Relaxed structures from a DFT study of a neutral Bi atom on Si's site in clean Si(001)-2×1, strained by +1.5% in its plane

They can include metastable forms and reference structures, such as a clean host or a free molecule. Learned potentials proposed many of the starting structures, and made any amorphous part.

A slab (BiH32Si223, net moment 1 μB), relaxed in r2SCAN+rVV10 with the first 64 atoms held:
256
Lattice="15.6054 0 0 0 15.6054 0 0 0 30" pbc="T T F"
H 1.144 1.951 6
H 2.758 1.951 6
H 5.045 1.951 6
H 6.659 1.951 6
H 8.946 1.951 6
H 10.56 1.951 6
H 12.848 1.951 6
H 14.462 1.951 6
H 1.144 5.852 6
H 2.758 5.852 6
H 5.045 5.852 6
H 6.659 5.852 6
H 8.946 5.852 6
H 10.56 5.852 6
H 12.848 5.852 6
H 14.462 5.852 6
H 1.144 9.753 6
H 2.758 9.753 6
H 5.045 9.753 6
H 6.659 9.753 6
H 8.946 9.753 6
H 10.56 9.753 6
H 12.848 9.753 6
H 14.462 9.753 6
H 1.144 13.655 6
H 2.758 13.655 6
H 5.045 13.655 6
H 6.659 13.655 6
H 8.946 13.655 6
H 10.56 13.655 6
H 12.848 13.655 6
H 14.462 13.655 6
Si 0 1.951 6.955
Si 3.901 1.951 6.955
Si 7.803 1.951 6.955
Si 11.704 1.951 6.955
Si 0 5.852 6.955
Si 3.901 5.852 6.955
Si 7.803 5.852 6.955
Si 11.704 5.852 6.955
Si 0 9.753 6.955
Si 3.901 9.753 6.955
Si 7.803 9.753 6.955
Si 11.704 9.753 6.955
Si 0 13.655 6.955
Si 3.901 13.655 6.955
Si 7.803 13.655 6.955
Si 11.704 13.655 6.955
Si 0 0 8.3
Si 3.901 0 8.3
Si 7.803 0 8.3
Si 11.704 0 8.3
Si 0 3.901 8.3
Si 3.901 3.901 8.3
Si 7.803 3.901 8.3
Si 11.704 3.901 8.3
Si 0 7.803 8.3
Si 3.901 7.803 8.3
Si 7.803 7.803 8.3
Si 11.704 7.803 8.3
Si 0 11.704 8.3
Si 3.901 11.704 8.3
Si 7.803 11.704 8.3
Si 11.704 11.704 8.3
Si 1.951 0 9.639
Si 5.852 0 9.646
Si 9.754 0 9.639
Si 13.655 0 9.646
Si 1.951 3.901 9.639
Si 5.852 3.902 9.646
Si 9.753 3.901 9.639
Si 13.654 3.902 9.646
Si 1.951 7.803 9.639
Si 5.852 7.803 9.646
Si 9.754 7.803 9.638
Si 13.655 7.803 9.646
Si 1.951 11.704 9.639
Si 5.852 11.704 9.646
Si 9.753 11.704 9.639
Si 13.654 11.704 9.646
Si 1.951 1.95 10.979
Si 5.853 1.951 10.992
Si 9.753 1.951 10.978
Si 13.654 1.951 10.992
Si 1.951 5.852 10.979
Si 5.852 5.852 10.993
Si 9.753 5.852 10.978
Si 13.654 5.852 10.992
Si 1.951 9.753 10.979
Si 5.852 9.753 10.993
Si 9.753 9.753 10.978
Si 13.654 9.753 10.992
Si 1.951 13.655 10.979
Si 5.853 13.654 10.992
Si 9.753 13.655 10.978
Si 13.654 13.654 10.992
Si 0.008 1.951 12.329
Si 3.894 1.951 12.329
Si 7.811 1.95 12.329
Si 11.695 1.951 12.329
Si 0.008 5.853 12.328
Si 3.893 5.852 12.329
Si 7.811 5.852 12.329
Si 11.695 5.852 12.329
Si 0.008 9.752 12.328
Si 3.893 9.753 12.329
Si 7.811 9.752 12.329
Si 11.695 9.754 12.329
Si 0.007 13.654 12.329
Si 3.894 13.655 12.329
Si 7.812 13.655 12.329
Si 11.695 13.654 12.329
Si 0.007 0 13.672
Si 3.889 0 13.673
Si 7.813 0 13.674
Si 11.687 0 13.672
Si 0.015 3.902 13.671
Si 3.893 3.902 13.673
Si 7.819 3.901 13.672
Si 11.695 3.902 13.673
Si 0.008 7.802 13.674
Si 3.886 7.803 13.673
Si 7.811 7.802 13.675
Si 11.687 7.803 13.672
Si 0.015 11.702 13.671
Si 3.893 11.704 13.673
Si 7.819 11.703 13.672
Si 11.695 11.704 13.673
Si 1.947 0 15.038
Si 5.851 0 14.994
Si 9.75 0 15.044
Si 13.648 0 14.99
Si 1.954 3.902 15.041
Si 5.858 3.902 14.989
Si 9.757 3.902 15.044
Si 13.659 3.903 14.989
Si 1.946 7.803 15.043
Si 5.848 7.803 14.992
Si 9.749 7.803 15.045
Si 13.647 7.803 14.99
Si 1.954 11.703 15.041
Si 5.858 11.704 14.989
Si 9.757 11.703 15.044
Si 13.659 11.703 14.989
Si 5.857 1.954 16.324
Si 13.654 1.952 16.321
Si 5.852 5.851 16.323
Si 13.651 5.853 16.322
Si 5.852 9.755 16.323
Si 13.651 9.753 16.323
Si 5.857 13.652 16.324
Si 13.654 13.653 16.321
Si 1.951 1.95 16.393
Si 9.754 1.951 16.399
Si 1.951 5.852 16.398
Si 9.751 5.852 16.401
Si 1.951 9.753 16.398
Si 9.751 9.753 16.401
Si 1.951 13.656 16.393
Si 9.754 13.654 16.399
Si 15.566 1.947 17.698
Si 3.941 1.951 17.697
Si 7.767 1.955 17.71
Si 11.745 1.953 17.705
Si 3.942 5.851 17.704
Si 7.76 5.852 17.708
Si 11.742 5.851 17.708
Si 15.563 5.853 17.701
Si 3.942 9.754 17.704
Si 7.761 9.754 17.708
Si 11.742 9.754 17.708
Si 15.563 9.753 17.701
Si 3.941 13.653 17.697
Si 7.767 13.651 17.71
Si 11.745 13.651 17.704
Si 15.566 13.659 17.698
Si 3.982 0 19.035
Si 7.771 0 19.048
Si 11.79 -0.001 19.04
Si 15.572 0 19.048
Si 3.935 3.898 19.045
Si 15.525 3.898 19.037
Si 3.986 7.803 19.046
Si 11.777 7.802 19.049
Si 15.571 7.803 19.047
Si 3.935 11.707 19.045
Si 15.525 11.709 19.037
Si 7.729 3.906 19.058
Si 11.733 3.901 19.056
Si 7.762 7.803 19.051
Si 7.729 11.7 19.058
Si 11.733 11.704 19.056
Si 1.986 0 20.26
Si 9.791 0 20.256
Si 1.917 3.9 20.259
Si 9.727 3.913 20.296
Si 1.984 7.803 20.262
Si 9.775 7.802 20.271
Si 1.917 11.706 20.259
Si 9.727 11.692 20.297
Si 5.875 0 20.501
Si 13.683 0 20.511
Si 5.821 3.898 20.509
Si 13.632 3.891 20.501
Si 5.877 7.804 20.519
Si 13.679 7.803 20.506
Si 5.821 11.707 20.509
Si 13.632 11.714 20.501
Si 9.759 1.942 21.582
Si 1.949 1.95 21.575
Si 1.952 5.85 21.573
Si 9.723 5.873 21.605
Si 9.721 9.731 21.603
Si 1.951 9.755 21.572
Si 1.949 13.655 21.575
Si 9.76 13.665 21.582
Si 5.844 1.944 21.895
Si 13.653 1.948 21.905
Si 5.851 5.843 21.903
Si 13.674 5.844 21.883
Si 5.852 9.763 21.904
Si 13.672 9.763 21.883
Si 5.845 13.662 21.896
Si 13.653 13.657 21.906
Si 3.777 1.849 23.115
Si 11.584 1.831 23.124
Si 7.915 2.018 23.105
Si 0.121 2.051 23.115
Si 0.127 5.745 23.115
Si 7.917 5.75 23.104
Si 11.604 5.883 23.09
Si 3.78 5.951 23.111
Si 3.779 9.656 23.109
Si 11.6 9.724 23.087
Si 0.127 9.86 23.114
Si 7.919 9.851 23.108
Si 0.122 13.554 23.115
Si 7.917 13.585 23.106
Si 3.777 13.761 23.115
Si 11.585 13.776 23.127
Si 1 0 23.844
Si 8.815 -0.001 23.847
Si 2.899 3.901 23.843
Si 10.67 3.864 23.834
Si 0.997 7.802 23.842
Si 2.9 11.708 23.842
Si 10.669 11.743 23.835
Si 10.975 7.804 24.296
Si 3.225 0.002 24.53
Si 0.673 3.898 24.532
Si 8.449 3.879 24.468
Si 3.225 7.804 24.517
Si 0.675 11.707 24.53
Si 8.45 11.724 24.47
Si 11.042 0.002 24.562
Bi 8.299 7.798 24.838

A slab (BiH32Si223, net moment 1 μB), relaxed in r2SCAN+rVV10 with the first 64 atoms held:
256
Lattice="15.6054 0 0 0 15.6054 0 0 0 30" pbc="T T F"
H 1.144 1.951 6
H 2.758 1.951 6
H 5.045 1.951 6
H 6.659 1.951 6
H 8.946 1.951 6
H 10.56 1.951 6
H 12.848 1.951 6
H 14.462 1.951 6
H 1.144 5.852 6
H 2.758 5.852 6
H 5.045 5.852 6
H 6.659 5.852 6
H 8.946 5.852 6
H 10.56 5.852 6
H 12.848 5.852 6
H 14.462 5.852 6
H 1.144 9.753 6
H 2.758 9.753 6
H 5.045 9.753 6
H 6.659 9.753 6
H 8.946 9.753 6
H 10.56 9.753 6
H 12.848 9.753 6
H 14.462 9.753 6
H 1.144 13.655 6
H 2.758 13.655 6
H 5.045 13.655 6
H 6.659 13.655 6
H 8.946 13.655 6
H 10.56 13.655 6
H 12.848 13.655 6
H 14.462 13.655 6
Si 0 1.951 6.955
Si 3.901 1.951 6.955
Si 7.803 1.951 6.955
Si 11.704 1.951 6.955
Si 0 5.852 6.955
Si 3.901 5.852 6.955
Si 7.803 5.852 6.955
Si 11.704 5.852 6.955
Si 0 9.753 6.955
Si 3.901 9.753 6.955
Si 7.803 9.753 6.955
Si 11.704 9.753 6.955
Si 0 13.655 6.955
Si 3.901 13.655 6.955
Si 7.803 13.655 6.955
Si 11.704 13.655 6.955
Si 0 0 8.3
Si 3.901 0 8.3
Si 7.803 0 8.3
Si 11.704 0 8.3
Si 0 3.901 8.3
Si 3.901 3.901 8.3
Si 7.803 3.901 8.3
Si 11.704 3.901 8.3
Si 0 7.803 8.3
Si 3.901 7.803 8.3
Si 7.803 7.803 8.3
Si 11.704 7.803 8.3
Si 0 11.704 8.3
Si 3.901 11.704 8.3
Si 7.803 11.704 8.3
Si 11.704 11.704 8.3
Si 1.95 0 9.639
Si 5.852 0 9.646
Si 9.753 0 9.638
Si 13.654 0 9.646
Si 1.951 3.901 9.639
Si 5.852 3.901 9.646
Si 9.754 3.901 9.639
Si 13.655 3.902 9.646
Si 1.95 7.803 9.639
Si 5.852 7.803 9.646
Si 9.753 7.803 9.638
Si 13.654 7.803 9.646
Si 1.951 11.704 9.639
Si 5.852 11.704 9.646
Si 9.754 11.704 9.639
Si 13.655 11.704 9.646
Si 1.951 1.95 10.979
Si 5.853 1.951 10.992
Si 9.753 1.951 10.978
Si 13.654 1.951 10.992
Si 1.951 5.852 10.979
Si 5.853 5.852 10.993
Si 9.753 5.852 10.979
Si 13.654 5.852 10.993
Si 1.951 9.753 10.979
Si 5.853 9.753 10.993
Si 9.754 9.753 10.979
Si 13.654 9.753 10.993
Si 1.951 13.655 10.979
Si 5.853 13.655 10.992
Si 9.753 13.655 10.978
Si 13.654 13.654 10.992
Si 0.007 1.95 12.329
Si 3.894 1.951 12.329
Si 7.812 1.951 12.329
Si 11.695 1.951 12.329
Si 0.008 5.852 12.329
Si 3.894 5.853 12.329
Si 7.812 5.852 12.329
Si 11.695 5.853 12.329
Si 0.008 9.753 12.329
Si 3.894 9.753 12.329
Si 7.812 9.753 12.329
Si 11.695 9.753 12.329
Si 0.007 13.655 12.329
Si 3.894 13.655 12.329
Si 7.812 13.654 12.329
Si 11.695 13.655 12.329
Si 0.01 0 13.672
Si 3.894 0 13.673
Si 7.82 0 13.672
Si 11.694 0 13.673
Si 0.008 3.901 13.672
Si 3.887 3.902 13.671
Si 7.812 3.901 13.674
Si 11.688 3.902 13.672
Si 0.014 7.802 13.674
Si 3.894 7.803 13.675
Si 7.82 7.802 13.673
Si 11.695 7.803 13.675
Si 0.008 11.704 13.672
Si 3.887 11.704 13.671
Si 7.812 11.703 13.674
Si 11.688 11.704 13.672
Si 1.952 0 15.037
Si 5.86 0 14.989
Si 9.757 0 15.044
Si 13.655 0 14.994
Si 1.947 3.902 15.041
Si 5.848 3.902 14.989
Si 9.75 3.902 15.045
Si 13.649 3.901 14.988
Si 1.955 7.803 15.043
Si 5.86 7.803 14.991
Si 9.758 7.803 15.046
Si 13.659 7.803 14.993
Si 1.947 11.704 15.041
Si 5.848 11.703 14.99
Si 9.75 11.704 15.044
Si 13.649 11.704 14.988
Si 5.854 1.952 16.321
Si 13.649 1.954 16.325
Si 13.654 5.849 16.323
Si 5.857 5.852 16.324
Si 5.857 9.753 16.324
Si 13.654 9.756 16.323
Si 5.854 13.654 16.321
Si 13.649 13.652 16.325
Si 1.948 1.949 16.392
Si 9.753 1.951 16.4
Si 1.952 5.851 16.397
Si 9.756 5.852 16.402
Si 1.952 9.754 16.397
Si 9.756 9.754 16.402
Si 1.948 13.657 16.392
Si 9.753 13.654 16.399
Si 3.939 1.945 17.694
Si 7.763 1.954 17.705
Si 11.739 1.954 17.711
Si 15.564 1.951 17.698
Si 11.746 5.85 17.709
Si 15.566 5.85 17.702
Si 3.944 5.852 17.701
Si 7.766 5.851 17.709
Si 3.944 9.753 17.701
Si 7.766 9.755 17.709
Si 11.747 9.755 17.709
Si 15.566 9.756 17.702
Si 3.939 13.659 17.695
Si 7.763 13.652 17.705
Si 11.739 13.65 17.712
Si 15.564 13.655 17.698
Si 3.931 0 19.045
Si 7.717 0 19.041
Si 15.521 0 19.039
Si 3.98 3.894 19.033
Si 15.571 3.898 19.045
Si 3.939 7.803 19.047
Si 11.749 7.803 19.047
Si 15.526 7.803 19.039
Si 3.98 11.711 19.033
Si 15.571 11.708 19.045
Si 11.735 0 19.05
Si 7.775 3.901 19.057
Si 11.774 3.904 19.062
Si 7.733 7.803 19.051
Si 7.775 11.705 19.057
Si 11.774 11.701 19.062
Si 1.913 0 20.26
Si 9.715 0.001 20.26
Si 1.984 3.898 20.258
Si 9.778 3.912 20.305
Si 1.92 7.803 20.26
Si 9.74 7.803 20.269
Si 1.984 11.707 20.258
Si 9.778 11.694 20.305
Si 5.819 0 20.506
Si 13.628 0 20.507
Si 5.873 3.888 20.497
Si 13.685 3.897 20.509
Si 5.83 7.802 20.508
Si 13.637 7.802 20.509
Si 5.873 11.717 20.497
Si 13.685 11.709 20.51
Si 1.951 1.95 21.575
Si 9.746 1.941 21.589
Si 1.952 5.85 21.57
Si 9.777 5.881 21.603
Si 9.777 9.726 21.604
Si 1.953 9.755 21.571
Si 1.951 13.655 21.575
Si 9.746 13.666 21.589
Si 5.852 1.945 21.903
Si 13.659 1.945 21.901
Si 5.834 5.836 21.879
Si 13.664 5.847 21.894
Si 5.834 9.768 21.88
Si 13.664 9.758 21.894
Si 5.852 13.66 21.903
Si 13.659 13.66 21.901
Si 0.124 1.845 23.116
Si 7.915 1.806 23.131
Si 11.588 2.032 23.116
Si 3.779 2.051 23.113
Si 3.777 5.743 23.111
Si 7.909 5.839 23.066
Si 11.598 5.786 23.105
Si 0.126 5.951 23.108
Si 0.126 9.653 23.109
Si 7.908 9.764 23.067
Si 11.598 9.819 23.105
Si 3.777 9.863 23.112
Si 3.779 13.555 23.114
Si 11.588 13.576 23.116
Si 0.124 13.758 23.116
Si 7.915 13.798 23.131
Si 2.9 0 23.844
Si 8.823 3.831 23.806
Si 1.003 3.898 23.841
Si 2.908 7.804 23.835
Si 1.004 11.705 23.842
Si 8.821 11.772 23.806
Si 10.693 0.001 23.861
Si 11.098 7.803 24.194
Si 0.676 -0.001 24.532
Si 3.229 3.898 24.529
Si 11.035 3.905 24.472
Si 0.684 7.802 24.515
Si 3.23 11.708 24.531
Si 11.033 11.701 24.469
Si 8.464 -0.001 24.579
Bi 8.455 7.801 24.867

A slab (BiH32Si223, net moment 1 μB), relaxed in r2SCAN+rVV10 with the first 64 atoms held:
256
Lattice="15.6054 0 0 0 15.6054 0 0 0 30" pbc="T T F"
H 1.144 1.951 6
H 2.758 1.951 6
H 5.045 1.951 6
H 6.659 1.951 6
H 8.946 1.951 6
H 10.56 1.951 6
H 12.848 1.951 6
H 14.462 1.951 6
H 1.144 5.852 6
H 2.758 5.852 6
H 5.045 5.852 6
H 6.659 5.852 6
H 8.946 5.852 6
H 10.56 5.852 6
H 12.848 5.852 6
H 14.462 5.852 6
H 1.144 9.753 6
H 2.758 9.753 6
H 5.045 9.753 6
H 6.659 9.753 6
H 8.946 9.753 6
H 10.56 9.753 6
H 12.848 9.753 6
H 14.462 9.753 6
H 1.144 13.655 6
H 2.758 13.655 6
H 5.045 13.655 6
H 6.659 13.655 6
H 8.946 13.655 6
H 10.56 13.655 6
H 12.848 13.655 6
H 14.462 13.655 6
Si 0 1.951 6.955
Si 3.901 1.951 6.955
Si 7.803 1.951 6.955
Si 11.704 1.951 6.955
Si 0 5.852 6.955
Si 3.901 5.852 6.955
Si 7.803 5.852 6.955
Si 11.704 5.852 6.955
Si 0 9.753 6.955
Si 3.901 9.753 6.955
Si 7.803 9.753 6.955
Si 11.704 9.753 6.955
Si 0 13.655 6.955
Si 3.901 13.655 6.955
Si 7.803 13.655 6.955
Si 11.704 13.655 6.955
Si 0 0 8.3
Si 3.901 0 8.3
Si 7.803 0 8.3
Si 11.704 0 8.3
Si 0 3.901 8.3
Si 3.901 3.901 8.3
Si 7.803 3.901 8.3
Si 11.704 3.901 8.3
Si 0 7.803 8.3
Si 3.901 7.803 8.3
Si 7.803 7.803 8.3
Si 11.704 7.803 8.3
Si 0 11.704 8.3
Si 3.901 11.704 8.3
Si 7.803 11.704 8.3
Si 11.704 11.704 8.3
Si 1.951 0 9.639
Si 5.852 0 9.646
Si 9.753 0 9.638
Si 13.654 0 9.646
Si 1.951 3.901 9.639
Si 5.852 3.901 9.646
Si 9.754 3.901 9.639
Si 13.654 3.901 9.646
Si 1.951 7.803 9.639
Si 5.852 7.803 9.646
Si 9.753 7.803 9.639
Si 13.654 7.803 9.646
Si 1.951 11.704 9.639
Si 5.852 11.704 9.646
Si 9.753 11.704 9.638
Si 13.654 11.704 9.646
Si 1.951 1.951 10.98
Si 5.853 1.951 10.992
Si 9.753 1.951 10.979
Si 13.654 1.951 10.993
Si 1.951 5.852 10.979
Si 5.853 5.852 10.992
Si 9.753 5.852 10.978
Si 13.654 5.852 10.992
Si 1.951 9.753 10.98
Si 5.853 9.753 10.992
Si 9.753 9.753 10.979
Si 13.654 9.753 10.993
Si 1.951 13.655 10.98
Si 5.853 13.655 10.992
Si 9.753 13.655 10.978
Si 13.652 13.655 10.991
Si 0.008 1.95 12.329
Si 3.895 1.951 12.329
Si 7.812 1.951 12.33
Si 11.695 1.951 12.33
Si 0.007 5.852 12.328
Si 3.895 5.853 12.329
Si 7.811 5.852 12.329
Si 11.695 5.853 12.329
Si 0.008 9.753 12.329
Si 3.895 9.753 12.329
Si 7.812 9.753 12.33
Si 11.695 9.753 12.329
Si 0.006 13.655 12.326
Si 3.895 13.655 12.329
Si 7.811 13.654 12.329
Si 11.694 13.655 12.329
Si 3.896 0.001 13.673
Si 7.819 -0.001 13.672
Si 11.693 0 13.674
Si 0.007 3.901 13.672
Si 3.888 3.902 13.672
Si 7.812 3.901 13.674
Si 11.686 3.902 13.672
Si 0.013 7.801 13.672
Si 3.895 7.803 13.674
Si 7.82 7.802 13.673
Si 11.694 7.803 13.674
Si 0.007 11.706 13.67
Si 3.89 11.704 13.673
Si 7.813 11.704 13.674
Si 11.686 11.705 13.672
Si 0.012 15.604 13.671
Si 5.861 -0.001 14.992
Si 9.756 -0.001 15.046
Si 13.656 0 14.991
Si 1.947 3.901 15.039
Si 5.849 3.902 14.992
Si 9.749 3.902 15.046
Si 13.647 3.902 14.989
Si 1.954 7.803 15.04
Si 5.86 7.803 14.992
Si 9.757 7.803 15.046
Si 13.658 7.802 14.991
Si 1.948 11.707 15.036
Si 5.851 11.704 14.994
Si 9.749 11.704 15.046
Si 13.648 11.706 14.987
Si 1.953 15.602 15.036
Si 5.854 1.95 16.323
Si 13.646 1.952 16.321
Si 5.856 5.852 16.325
Si 13.649 5.851 16.324
Si 5.859 9.751 16.327
Si 13.653 9.757 16.319
Si 5.859 13.655 16.328
Si 13.654 13.654 16.322
Si 1.943 1.947 16.387
Si 9.751 1.951 16.401
Si 1.95 5.852 16.394
Si 9.754 5.852 16.402
Si 1.948 9.757 16.388
Si 9.754 9.753 16.403
Si 1.958 13.654 16.394
Si 9.754 13.654 16.401
Si 3.932 1.936 17.688
Si 7.762 1.951 17.711
Si 11.738 1.953 17.71
Si 15.559 1.951 17.695
Si 3.941 5.853 17.7
Si 7.765 5.852 17.711
Si 11.741 5.851 17.713
Si 15.564 5.852 17.699
Si 3.937 9.762 17.691
Si 7.768 9.752 17.717
Si 11.746 9.757 17.705
Si 15.565 9.76 17.695
Si 3.948 13.654 17.706
Si 7.768 13.651 17.714
Si 11.744 13.654 17.706
Si 15.573 13.655 17.693
Si 11.74 0 19.048
Si 15.53 -0.001 19.033
Si 3.958 3.886 19.021
Si 15.555 3.899 19.04
Si 3.922 7.815 19.032
Si 11.743 7.807 19.049
Si 15.52 7.808 19.032
Si 3.995 11.701 19.047
Si 15.583 11.71 19.041
Si 3.937 -0.001 19.052
Si 7.729 0.001 19.055
Si 7.768 3.903 19.058
Si 11.766 3.902 19.063
Si 7.737 7.797 19.063
Si 7.782 11.701 19.064
Si 11.785 11.705 19.052
Si 1.918 0 20.263
Si 1.965 3.895 20.252
Si 9.767 3.892 20.31
Si 1.91 7.813 20.256
Si 9.743 7.81 20.292
Si 1.994 11.707 20.261
Si 9.793 11.699 20.293
Si 9.731 15.6 20.276
Si 5.853 3.86 20.48
Si 13.673 3.905 20.515
Si 5.809 7.832 20.491
Si 13.633 7.809 20.506
Si 5.891 11.694 20.521
Si 13.698 11.716 20.498
Si 5.828 15.599 20.516
Si 13.638 15.601 20.495
Si 1.892 5.852 21.549
Si 9.764 1.931 21.605
Si 1.948 1.952 21.575
Si 9.838 5.862 21.583
Si 1.962 9.758 21.578
Si 9.788 9.751 21.61
Si 1.96 13.655 21.578
Si 9.765 13.656 21.592
Si 5.627 5.835 21.773
Si 5.85 1.943 21.918
Si 13.665 1.939 21.884
Si 13.646 5.863 21.902
Si 5.876 9.751 21.934
Si 13.682 9.768 21.879
Si 5.862 13.647 21.907
Si 13.667 13.662 21.893
Si 7.925 1.746 23.133
Si 0.118 1.844 23.113
Si 11.616 2.026 23.116
Si 3.771 2.055 23.117
Si 3.678 5.739 23.102
Si 11.602 5.786 23.148
Si 0.098 5.955 23.111
Si 0.13 9.66 23.109
Si 7.971 9.699 23.143
Si 3.789 9.857 23.125
Si 11.639 9.879 23.103
Si 3.79 13.553 23.119
Si 11.605 13.57 23.11
Si 0.129 13.756 23.112
Si 7.932 13.754 23.117
Bi 7.808 5.966 23.361
Si 0.983 3.9 23.839
Si 2.872 7.817 23.84
Si 1.009 11.707 23.845
Si 8.846 11.74 23.795
Si 2.902 15.602 23.843
Si 10.71 15.598 23.83
Si 8.968 3.653 23.902
Si 10.809 7.867 23.897
Si 3.205 3.897 24.544
Si 0.652 7.806 24.525
Si 3.232 11.707 24.535
Si 11.06 11.722 24.516
Si 0.68 15.603 24.527
Si 11.171 3.874 24.564
Si 8.487 15.551 24.576
Si 8.648 8.121 24.842
